1. cubic NY in Fm3̄m, on the lattice of LuN: HSE06 computed band gap 0.9 eV; vs experiment: unstrained NY (Fm-3m): band gap 1.5 eV
2. cubic HfO₄Ti in F4̄3m, on the lattice of GeHfO4: PBE computed band gap 4.2 eV; vs experiment: HfO4Ti (orthorhombic, Pbcn): optical gap 3.42 eV (nanostructure, nanocrystalline sputtered film, allowed indirect transition, optical transmission)
3. monoclinic PtSSe in C2/m: PBE+D3(BJ) computed band gap 0.0 eV
4. trigonal Ga₇InSSe₇ in P3m1, -1% uniaxial strain along [11-20]: PBE+D3(BJ) computed band gap 0.9 eV
5. Pb2Si6CGe7 in P3m1, at 0.5 GPa: PBE computed band gap 0.0 eV
6. monoclinic Cd₈Se₃Te₅ in Pm, -3.6% uniaxial strain along [010], other dimensions held: HSE03 computed band gap 0.9 eV
7. cubic HfNiSi in F4̄3m, at 4 GPa: PW91 computed band gap 0.7 eV
8. GeSb2S4 in R3m: HSE06 (remark: doubtful: the step to a band edge, which was taken from another method's bands, may not hold here) computed band gap 0.3 eV
9. cuprite (Cu₂O), -1.5% biaxial strain in the (001) plane: PBEsol computed band gap 0.5 eV; vs experiment: unstrained Cu2O (Pn-3m): band gap 2.1 eV (direct)
10. tetragonal Ru₂TaV in P4/mmm, -1.5% biaxial strain in the (001) plane: PBEsol computed band gap 0.0 eV
11. InGa3O6 in Cm, at 6 GPa: HSE06@PBE computed band gap 3.6 eV; vs experiment: (In0.25Ga0.75)2O3 (alloy): band gap 4.55 eV (PLD film)
12. hexagonal P₈Si₃Sn₃ in P6̄, at 1 GPa: PBE computed band gap 0.0 eV